At the transition-state theory on HSE06-D3(BJ)//r2SCAN+rVV10 level, the reaction Mo(cht)(CO)3 → Mo(cht)(CO)2* + CO (Mo(cht)(CO)3 = tricarbonyl(cycloheptatriene)molybdenum) at a full inhibitor layer of butylphosphonic acid (bound by BuPO3H2 + OH* → PC4H10O3* + H2O; 3.4 per nm²), less one molecule per cell, on OH-terminated amorphous SiO2 (4.1 OH nm⁻²) (1.45 nm² cell, gas at 10 Pa) (remark: not checked against measurements; a spectator ligand has slipped on or left its metal; from a constrained structure, not a true saddle; one patch of a glass that a learned potential made; the slab has a lower form; with estimated vibrations) shows a log10 of the rate constant of the reaction from the adsorbed state in s⁻¹ (250 °C) of -6.0.

According to transition-state theory on optB88-vdW//r2SCAN+rVV10, the reaction Hf(NMe2)4 → C8H23HfN4* + H* (by C-H scission; Hf(NMe2)4 = tetrakis(dimethylamido)hafnium) at a full inhibitor layer of butylamine (bound by BuNH2 → C4H10N* + ½ H2; 2.5 per nm²) on clean Ru(0001) surface (1.57 nm² cell, gas at 10 Pa) (remark: not checked against measurements; with estimated vibrations) has a log10 of the rate constant of the reaction from the adsorbed state in s⁻¹ (250 °C) of -1.9.

At the transition-state theory on ωB97M-V//r2SCAN+rVV10 level, the reaction O-[C4H12NSi]* + HfCpCl3 → O-Hf(C5H5)Cl2* + [C4H12NSi]Cl (HfCpCl3 = trichloro(cyclopentadienyl)hafnium) at a full inhibitor layer of bis(dimethylamino)dimethylsilane (bound by SiMe2(NMe2)2 + H* → SiC4H12N* + C2H7N; 1.7 per nm²), less one molecule per cell, on OH-terminated amorphous HfO2 (6.7 OH nm⁻²) (1.19 nm² cell, gas at 10 Pa) (remark: not checked against measurements; one patch of a glass that a learned potential made; with estimated vibrations) shows a log10 of the rate constant of the reaction from the adsorbed state in s⁻¹ (250 °C) of -11.0.

At the transition-state theory on optB88-vdW//r2SCAN+rVV10 level, the reaction [C2H3O2]* + Ru(acac)3 → acac* + [C2H3O2]Ru(acac)2 (Ru(acac)3 = tris(acetylacetonato)ruthenium) at a full inhibitor layer of acetic acid (bound by AcOH + NH2* → C2H3O2* + NH3; 4.3 per nm²) on a-Si3N4 with 4.3 NH2/nm² and 4.3 NH/nm² (1.16 nm² cell, gas at 10 Pa) (remark: not checked against measurements; crowded by its periodic images; from a constrained structure, not a true saddle; its edge-sharing tetrahedra may be unusually reactive; one patch of a glass that a learned potential made; the slab has a lower form; with estimated vibrations) shows a log10 of the rate constant of the reaction from the adsorbed state in s⁻¹ (250 °C) of -28.2.